DFT results

PET-OMAD-S (machine-learned potential) gives WAl [Cmmm] a shear modulus (Hill average) of 85.35 GPa, a Young's modulus (Hill average) of 224.4 GPa, a Poisson's ratio (Hill average) of 0.315, a longitudinal speed of sound in a polycrystal of 5.212 km/s, a transverse speed of sound in a polycrystal of 2.709 km/s and an elastic Debye temperature of 365.6 K.
PET-OMat-S (machine-learned potential) gives ordered GaP₀.₅As₀.₅ [Pmn2₁, orthorhombic] a shear modulus (Hill average) of 43.40 GPa, a Young's modulus (Hill average) of 106.9 GPa, a Poisson's ratio (Hill average) of 0.232, a Vickers hardness (empirical estimate) of 6.553 GPa, a longitudinal speed of sound in a polycrystal of 5.213 km/s and a transverse speed of sound in a polycrystal of 3.080 km/s.
Stillinger-Weber (force field) predicts that CdZn₅S₅Te [P3m1, trigonal] has a shear modulus (Hill average) of 32.10 GPa, a Young's modulus (Hill average) of 86.87 GPa, an elastic constant C11 of 166.9 GPa, an elastic constant C12 of 86.22 GPa, an elastic constant C13 of 68.91 GPa and an elastic constant C33 of 122.0 GPa.
PET-OMat-S (machine-learned potential) predicts that Mn3Pd3AsP2 [P-6] has a shear modulus (Hill average) of 25.35 GPa, a Young's modulus (Hill average) of 69.82 GPa, an elastic constant C11 of 144.8 GPa, an elastic constant C12 of 109.8 GPa, an elastic constant C13 of 59.16 GPa and an elastic constant C33 of 125.8 GPa.